First-principles data

Calculations on the metal atom (of those within 4 Å) whose 1s level changes most at interstitial H (charge +1) in amorphous GaZnO_x (Ga/Zn = 5/1) with r2SCAN (remark: such values missed their lab check; a learned potential made the glass; some sites include a lasting rearrangement of the glass) yield an average magnitude of ⁷¹Ga C_Q in GaO_5 environments (5 sites) of 17.5 MHz.
With HSE06 on r2SCAN geometries, we obtain for a metal with a share of the trapped electrons at an O vacancy (charge 0) in amorphous 1:4:1 indium-gallium-zinc oxide (remark: such values missed their lab check; a learned potential made the glass; some sites include a lasting rearrangement of the glass) a maximum absolute ⁷¹Ga quadrupolar coupling constant C_Q among 44 sites where that atom is Ga of 36.1 MHz, a 1σ spread of the ⁷¹Ga NQCC (C_Q, absolute value) across 44 Ga-occupied sites of 6.7 MHz, an average magnitude of ⁷¹Ga C_Q in GaO_3 environments (34 sites) of 23.7 MHz and an average magnitude of ⁷¹Ga C_Q in GaO_4 environments (10 sites) of 15.1 MHz.
Calculations on a metal with a share of the trapped electrons at interstitial H (charge -1; with two electrons trapped on metals) in amorphous 1:3:2 indium-gallium-zinc oxide with LAK on r2SCAN geometries (remark: such values missed their lab check; a learned potential made the glass; some sites include a lasting rearrangement of the glass; most sites are probably less stable than at charge +1) yield a maximum absolute ⁷¹Ga quadrupolar coupling constant C_Q among 20 sites where that atom is Ga of 43.0 MHz and a 1σ spread of the ⁷¹Ga NQCC (C_Q, absolute value) across 20 Ga-occupied sites of 8.1 MHz.
With LAK on r2SCAN geometries, we obtain for a metal with a share of the trapped electrons at interstitial H (charge -1; with two electrons trapped on metals) in amorphous 1:1:4 indium-gallium-zinc oxide (remark: such values missed their lab check; a learned potential made the glass; most sites may ionize in a larger cell; some sites aren't minima in HSE06; some sites include a lasting rearrangement of the glass; most sites are probably less stable than at charge +1) a ⁷¹Ga nuclear quadrupole coupling constant C_Q (mean absolute value, 5 sites with Ga in that position) of 23.5 MHz, a ⁷¹Ga nuclear quadrupole coupling constant C_Q (smallest absolute value, 5 sites with Ga in that position) of 11.8 MHz, a maximum absolute ⁷¹Ga quadrupolar coupling constant C_Q among 5 sites where that atom is Ga of 37.0 MHz and a 1σ spread of the ⁷¹Ga NQCC (C_Q, absolute value) across 5 Ga-occupied sites of 10.0 MHz.